DD-RSH-CAM gives a Re dopant on a Ge site in ordered Ge₀.₂₅Si₀.₇₅ [P-4m2] (alloy with ordered site occupancies) a minimum Re–Si interatomic distance in charge state 0 of 2.36 Å and a displacement of Re from the lattice site in charge state 0 of 0.01 Å.
DD-RSH-CAM gives a Re dopant on a C site in 3C-SiC a minimum Re–Si interatomic distance in charge state 0 of 2.19 Å and a displacement of Re from the lattice site in charge state 0 of 1.03 Å.